Q: What does PBEsol+DMFT give for FeCo4Al3 in P4/mmm, No. 123?
A: The long-time d-shell moment in the paramagnet (maximum over sites) is 2.518 μB and the largest instantaneous d-shell magnetic moment is 2.746 μB.

Task: estimate the PBEsol+DMFT result for MnIr3 in P4/mmm, No. 123 (ε_biax = +2.25% in the (110) plane) (remark: not the ground state).
Answer: long-time d-shell moment in the paramagnet (maximum over sites) 2.002 μB and largest instantaneous d-shell magnetic moment 2.760 μB

Q: What does PBEsol+DMFT give for Ti3Cu4 in I4/mmm, No. 139 ([001] axis strained uniaxially by -1%)?
A: The long-time d-shell moment in the paramagnet (maximum over sites) is 0.365 μB, the largest instantaneous d-shell magnetic moment is 1.695 μB and the quasiparticle mass enhancement is 1.329.

Q: What does PBEsol+DMFT give for MnCoSi2 in P4/mmm, No. 123?
A: The long-time d-shell moment in the paramagnet (maximum over sites) is 0.086 μB, the largest instantaneous d-shell magnetic moment is 1.714 μB and the quasiparticle mass enhancement is 1.208.

Q: What does PBEsol+DMFT give for B2 TiAl in Pm-3m?
A: The long-time d-shell moment in the paramagnet (maximum over sites) is 0.290 μB, the largest instantaneous d-shell magnetic moment is 1.662 μB and the quasiparticle mass enhancement is 1.254.

Q: What does PBEsol+DMFT give for ordered NbW0.5Mo0.5 in C2/m, No. 12?
A: The long-time d-shell moment in the paramagnet (maximum over sites) is 0.038 μB, the largest instantaneous d-shell magnetic moment is 1.752 μB and the quasiparticle mass enhancement is 1.069.

Q: What does PBEsol+DMFT give for W5MoN6 in P3m1, No. 156?
A: The long-time d-shell moment in the paramagnet (maximum over sites) is 0.128 μB, the largest instantaneous d-shell magnetic moment is 1.750 μB and the quasiparticle mass enhancement is 1.020.

Q: What does PBEsol+DMFT give for CoGaGe in F-43m, No. 216?
A: The long-time d-shell moment in the paramagnet (maximum over sites) is 0.138 μB, the largest instantaneous d-shell magnetic moment is 1.340 μB and the quasiparticle mass enhancement is 1.258.

Task: estimate the PBEsol+DMFT result for Cr3Si (trichromium silicide) in Fm-3m, No. 225 ([001] axis strained uniaxially by -1.6%).
Answer: long-time d-shell moment in the paramagnet (maximum over sites) 0.597 μB, largest instantaneous d-shell magnetic moment 2.090 μB and quasiparticle mass enhancement 1.599

Task: estimate the PBEsol+DMFT result for MnCuGa in P6_3/mmc, No. 194 (ε_biax = +1.6% in the (11-20) plane).
Answer: long-time d-shell moment in the paramagnet (maximum over sites) 3.358 μB and largest instantaneous d-shell magnetic moment 3.542 μB

Task: estimate the PBEsol+DMFT result for TbNbSi in P4/nmm, No. 129.
Answer: long-time d-shell moment in the paramagnet (maximum over sites) 0.068 μB, largest instantaneous d-shell magnetic moment 1.725 μB and quasiparticle mass enhancement 1.034

Q: What does PBEsol+DMFT give for Co2Fe3 in C2/m, No. 12?
A: The long-time d-shell moment in the paramagnet (maximum over sites) is 1.999 μB and the largest instantaneous d-shell magnetic moment is 2.460 μB.

Task: estimate the PBEsol+DMFT result for TiAl2 in Cmmm (-2% biaxial strain in the (100) plane).
Answer: long-time d-shell moment in the paramagnet (maximum over sites) 0.132 μB, largest instantaneous d-shell magnetic moment 1.649 μB and quasiparticle mass enhancement 1.151

Q: What does PBEsol+DMFT give for LaTi2Zn in P4/mmm, No. 123?
A: The long-time d-shell moment in the paramagnet (maximum over sites) is 0.274 μB, the largest instantaneous d-shell magnetic moment is 1.729 μB and the quasiparticle mass enhancement is 1.227.

Q: What does PBEsol+DMFT give for NbSiC2 in P6_3mc, No. 186?
A: The long-time d-shell moment in the paramagnet (maximum over sites) is 0.095 μB, the largest instantaneous d-shell magnetic moment is 1.633 μB and the quasiparticle mass enhancement is 1.069.

Task: estimate the PBEsol+DMFT result for ordered Ti0.5Zr0.5Zn in Fm-3m, No. 225 (keeping the HfZrZn2 lattice).
Answer: long-time d-shell moment in the paramagnet (maximum over sites) 0.303 μB, largest instantaneous d-shell magnetic moment 1.764 μB and quasiparticle mass enhancement 1.234

Q: What does PBEsol+DMFT give for PdNi2Al in P4/mmm (-1% uniaxial strain along [001])?
A: The long-time d-shell moment in the paramagnet (maximum over sites) is 0.227 μB, the largest instantaneous d-shell magnetic moment is 1.006 μB and the quasiparticle mass enhancement is 1.849.

Task: estimate the PBEsol+DMFT result for L10 VIr in P4/mmm, No. 123 (shear strain of +3.6% between the [110] and [001] directions).
Answer: long-time d-shell moment in the paramagnet (maximum over sites) 0.301 μB, largest instantaneous d-shell magnetic moment 1.867 μB and quasiparticle mass enhancement 1.272

Task: estimate the PBEsol+DMFT result for MoAl in Cmcm, No. 63.
Answer: long-time d-shell moment in the paramagnet (maximum over sites) 0.183 μB, largest instantaneous d-shell magnetic moment 1.780 μB and quasiparticle mass enhancement 1.167

Q: What does PBEsol+DMFT give for Ba2Cu2MnO2Se2 in I4/mmm, No. 139?
A: The long-time d-shell moment in the paramagnet (maximum over sites) is 4.701 μB and the largest instantaneous d-shell magnetic moment is 4.730 μB.

Task: estimate the PBEsol+DMFT result for O1-nickel dioxide.
Answer: long-time d-shell moment in the paramagnet (maximum over sites) 0.000 μB and largest instantaneous d-shell magnetic moment 1.192 μB

Q: What does PBEsol+DMFT give for V2TaSn in Cmcm, No. 63 (ε_biax = -2.25% in the (001) plane)?
A: The long-time d-shell moment in the paramagnet (maximum over sites) is 0.411 μB, the largest instantaneous d-shell magnetic moment is 1.934 μB and the quasiparticle mass enhancement is 1.450.

Q: What does PBEsol+DMFT give for MgNi2Al in P4/mmm, No. 123?
A: The long-time d-shell moment in the paramagnet (maximum over sites) is 0.066 μB, the largest instantaneous d-shell magnetic moment is 0.906 μB and the quasiparticle mass enhancement is 1.224.

Q: What does PBEsol+DMFT give for CrIrS in Cmcm, No. 63?
A: The long-time d-shell moment in the paramagnet (maximum over sites) is 0.273 μB, the largest instantaneous d-shell magnetic moment is 2.002 μB and the quasiparticle mass enhancement is 1.211.

Q: What does PBEsol+DMFT give for Ti2AlN in P63/mmc?
A: The long-time d-shell moment in the paramagnet (maximum over sites) is 0.090 μB, the largest instantaneous d-shell magnetic moment is 1.553 μB and the quasiparticle mass enhancement is 1.167.

Q: What does PBEsol+DMFT give for TiS (titanium monosulfide) in P-6m2, No. 187?
A: The long-time d-shell moment in the paramagnet (maximum over sites) is 0.050 μB, the largest instantaneous d-shell magnetic moment is 1.580 μB and the quasiparticle mass enhancement is 1.193.

Task: estimate the PBEsol+DMFT result for D019 WCo3 in P6_3/mmc, No. 194 (ε_biax = -1.5% in the (10-10) plane).
Answer: long-time d-shell moment in the paramagnet (maximum over sites) 0.221 μB, largest instantaneous d-shell magnetic moment 1.455 μB and quasiparticle mass enhancement 1.493

Task: estimate the PBEsol+DMFT result for FeCu4S4 in I-42m.
Answer: long-time d-shell moment in the paramagnet (maximum over sites) 2.821 μB and largest instantaneous d-shell magnetic moment 3.021 μB

Task: estimate the PBEsol+DMFT result for MnAu5 in P-62m, No. 189 (at p = 9 GPa).
Answer: long-time d-shell moment in the paramagnet (maximum over sites) 3.851 μB and largest instantaneous d-shell magnetic moment 3.935 μB

Task: estimate the PBEsol+DMFT result for Ti3S3Se2Te in R3, No. 146 (keeping the Hf3S3Se2Te lattice).
Answer: long-time d-shell moment in the paramagnet (maximum over sites) 0.035 μB and largest instantaneous d-shell magnetic moment 1.442 μB

Q: What does PBEsol+DMFT give for Hf2TiN2 in C2/m, No. 12?
A: The long-time d-shell moment in the paramagnet (maximum over sites) is 0.060 μB, the largest instantaneous d-shell magnetic moment is 1.407 μB and the quasiparticle mass enhancement is 1.054.

Q: What does PBEsol+DMFT give for MnIr2Al3 in P4/mmm?
A: The long-time d-shell moment in the paramagnet (maximum over sites) is 1.694 μB, the largest instantaneous d-shell magnetic moment is 2.403 μB and the quasiparticle mass enhancement is 3.151.